Crystal, System, Functional, Remark, "Trap energy ET − EV for the 0/-1 transition, with respect to the Al0.25Ga0.75N valence band [eV]"
"near-interface N dangling bond with mixed back bonds (two Al, one Ga) for Si3N4 on polar-oriented Al0.25Ga0.75N", 1.0 Å into the Al0.25Ga0.75N from its (000-1) nitrogen-face interface with Si3N4 (interface 2), r2SCAN, one site in one model; the same calculation in HSE06 failed its lab check on Si and SiC, 0.96